Calculated properties

Formula, Symmetry, Case, Theory, "Minimum waveguide pitch (two guides, λ = 450 nm) [nm]"
tetragonal Sr2MgWO6, "I4/m, #87", -, "MPB, on r2SCAN with the gap of HSE06", 731
orthorhombic Bi2InTaO7, "Imma, #74", "gap: G0W0, wavelength: 450, height: 90", "MPB, on r2SCAN with the gap of G0W0 from r2SCAN", 526
cubic Ba3WO6, "Fm-3m, #225", "gap: HSE06, wavelength: 450, height: 90", "MPB, on r2SCAN with the gap of HSE06", 747